Simulation summary

Calculations on tetragonal MoBe4Cd3Sn8P16 (I-4) with DFT (r2SCAN) yield a net moment of 0.00 μB per atom.
Calculations on monoclinic Y7ScO12 (C2/c) with DFT (r2SCAN) yield a net moment of 0.00 μB per atom.
With r2SCAN+rVV10, we obtain for monoclinic Nb2Se3 (P2_1/m) a net moment of 0.00 μB per atom.
With r2SCANh, we obtain for Ba7SrZn16O24 (Fmmm) a net moment of 0.00 μB per atom.
Calculations on CrCd16Sn15As24P8 (P1) with r2SCAN+rVV10 yield a net moment of 0.00 μB per atom.
Calculations on orthorhombic AgCd2AlO4 (Pmn2_1) with DFT (r2SCAN) yield a net moment of 0.00 μB per atom.
With DFT (r2SCAN), we obtain for orthorhombic BaTm2O4 (Pnma) (remark: 4f moments left out) a net moment of 0.00 μB per atom.
With r2SCAN+rVV10, we obtain for tetragonal Nb3Ge (P4_2/n) a net moment of 0.00 μB per atom.
Calculations on langasite-type Ba3Fe3SbSi2O14 with hybrid DFT (HSE06) (remark: the magnetic order is undecided) yield a net moment of 0.22 μB per atom.
Calculations on Ca7Nb8VF48 (P-1) with DFT (r2SCAN) (remark: the magnetic order is undecided) yield a net moment of 0.17 μB per atom.
Calculations on η-carbide-type Ti4Ni2O with DFT (r2SCAN) yield a net moment of 0.44 μB per atom.
With r2SCAN+rVV10, we obtain for Magnéli phase V5O9 (P-1) a net moment of 0.50 μB per atom.